Formula, Symmetry, experiment, Method, Calculated energy band gap [eV]
V2ScAgTe4, "P21/m, no. 11", -, hybrid DFT (HSE06), 1.51
WAuCuTe4, "P21/m, no. 11", -, hybrid DFT (HSE06), 0.00
MoWTe2Se2, "P-6m2, no. 187", -, DD-RSH-CAM with spin-orbit coupling, 0.90
Pt6V2Ti, "Immm, no. 71", -, DFT (r2SCAN), 0.00
GaZnYLaGeAsO2, "R3m, no. 160", -, TASK, 0.96
SrCdHf2N4, R-3m, -, hybrid DFT (HSE06), 1.77
Ti2AlO4N, "Cmcm, no. 63", -, TASK, 2.93
Zn2Si2AsP3, "C2, no. 5", -, DFT (r2SCAN), 1.49
Ca2BC3O5N3, R3, -, hybrid DFT (HSE06), 5.70
MgKBr3, "Pnma, no. 62", -, hybrid DFT (HSE06), 4.80
AlSb, Cm, "AlSb (phase not stated): band gap = 1.6 eV (indirect, conduction minimum at X)", hybrid DFT (HSE06), 0.78
In2Zn4As3I5, "Amm2, no. 38", -, hybrid DFT (HSE06), 2.00
CaNaI3, "R3c, no. 161", -, DFT (r2SCAN), 4.59
IrYSeS2, "Pnma, no. 62", -, HSE06+D3, 1.81
In2CdGeN4, "Cmc21, no. 36", -, DD-r2SCANH with spin-orbit coupling, 1.05
BaCu2O4, Fmmm, -, hybrid DFT (HSE06), 2.72